formula	symmetry	method	remark	formation energy from the elements [eV atom⁻¹]
Pt2SnSb3	Pm	r²SCAN	-	-0.5
CdBeHg2Te4	I-42m	GGA-PBEsol	-	-0.2
Pt2Ni	I41/amd	r2SCAN+rVV10	-	-0.1
ZrRu2SiGe	I4mm	AM05	doubtful: it includes the strain energy of another functional's geometry	-0.6
Ge4Zn2O4BrCl3	P1	r2SCAN+rVV10	-	-1.3
LaTlSSe	R3m	DFT-LDA	doubtful: it includes the strain energy of another functional's geometry	-1.4
Zr3TiPd12	P-3m1	r2SCAN+SOC	-	-0.8
TiMo2	I4/mmm	GGA-PBEsol	-	-0.2
Ti3Mo2Ni	P4/mmm	SevenNet-0 (machine-learned potential)	-	-0.4
Zr5TaIr2	P-4m2	r²SCAN	-	-0.5
Cu2CdSiS2Te2	Fmm2	HSE	-	-0.4
BaCaAs2	P-62m	PET-OMat-S (machine-learned potential)	-	-1.0
Nb4GaSb2	I4/mcm	GGA-PBEsol	-	-0.4
Mg2Pd5Ag3Au2	Cm	GGA-PBEsol	-	-0.3
ZnCo3Te4O12	P-1	GGA-PBEsol	not the ground state	-0.9
RbIF	I4/mmm	r²SCAN	-	-2.0
CaPd2Au4	I4/mmm	r2SCAN-L	doubtful: it includes the strain energy of another functional's geometry	-0.4
LaAl	Cmcm	PET-OMAD-S (machine-learned potential)	-	-0.4
MoPt2SiGe2	Pmc21	r²SCAN	-	-0.5
ScZrTaO6	P42nm	HSE	-	-3.4
YTaAl	P4/nmm	HSE	doubtful: it includes the strain energy of another functional's geometry	-0.3
Ba2CaNi3Sn3Ge6	Fmm2	BLYP	doubtful: it includes the strain energy of another functional's geometry	-0.3
NaHf2ZrO6	Cm	SevenNet-0 (machine-learned potential)	-	-3.1
Sc2InAl2N5	Imm2	r2SCAN+D3(BJ)-ATM	doubtful: it includes the strain energy of another functional's geometry	-1.4